Computed values

When a Mn interstitial defect in cubic ZnS is calculated with DFT-r2SCAN, the nearest-neighbour distance d_NN of Mn (neighbour: S), charge +2 is 2.36 angstrom, the nearest-neighbour distance d_NN of Mn (neighbour: S), charge +1 is 2.30 angstrom and the nearest-neighbour distance d_NN of Mn (neighbour: S), charge 0 is 2.22 angstrom.

We ran LAK on r2SCAN geometries on an O atom (bonded to 3 Ga; 3.25 Å from the defect) at interstitial H (charge +1; as a hydroxyl; nearest metals Ga at 2.4 Å, Ga at 2.5 Å, Ga at 2.8 Å, Ga at 3.0 Å and Ga at 3.1 Å) in amorphous Ga₂O₃ (remark: such values missed their lab check; a learned potential made the glass; includes a lasting rearrangement of the glass) and found that its ¹⁷O quadrupolar coupling constant C_Q is 5.10 MHz.